[HSE] LuYO4 [Cm], substitutional Cl impurity at the O site (Cl_{O}), Wyck. 2a, frac. coords. 0.59 0 0.78: charge-state transition level (+1/0) referenced to the VBM = 2.35 eV, charge-state transition level (+1/0) under the CBM = 3.51 eV, charge-state transition level (0/−1) referenced to the VBM = 2.66 eV, charge-state transition level (0/−1) under the CBM = 3.19 eV
[r²SCAN] TiSn2O4 [P42/mbc], self-trapped electron: trapping energy = 0.31 eV, depth of the level below the bottom of the conduction band = 0.98 eV, energy cost of the lattice distortion = 0.67 eV